| crystal | symmetry | system | theory | remark | result |
|---|---|---|---|---|---|
| Ba4SrAu2O8 | I4/mmm | - | r²SCAN | - | net magnetization 0.00 μB/atom |
| (203)-oriented Pt2Ag surface | Pnma | - | the study of adsorption in HSE06 (starting from r²SCAN's structures) | - | Ead of S using HSE06 -1.846 eV |
| CdSnBi2 | I-42d | - | r²SCAN+rVV10 | - | net magnetization 0.00 μB/atom |
| BaSr2RhO5 | Immm | - | r²SCAN | - | volume 15.1 Å^3/atom |
| Nb2Sn | I4/mmm | - | r²SCAN | - | volume 19.1 Å^3/atom |
| (100)-oriented KRhCd3 surface | Imma | - | r²SCAN+rVV10 | - | E_vac − EF 3.48 eV |
| Rb12O5F2 | C2/m | - | r²SCAN | - | crystallographic density Dx 3.79 g cm⁻³; E_compound − E_competing phases 48 meV atom⁻¹; energy of cohesion 2.71 eV atom⁻¹ |
| (110)-oriented tetragonal InTe surface | - | - | RPBE | may be polar | surface energy γ 0.22 J m⁻² |
| Sc2N | P-3m1 | V_{N} (q = 0) | r²SCAN | - | net magnetic moment of the vacancy supercell relative to the pristine supercell 1.21 μB |
| BeAu2SiSe4 | I-4 | - | r²SCAN+rVV10 | - | net magnetization 0.00 μB/atom |
| Zr12Si4CO32 | P1 | no spin | r²SCAN | - | volume 10.7 Å^3/atom |
| Pb4GeTeS4 | R-3m | - | r²SCAN+rVV10 | - | formation energy -0.49 eV atom⁻¹ |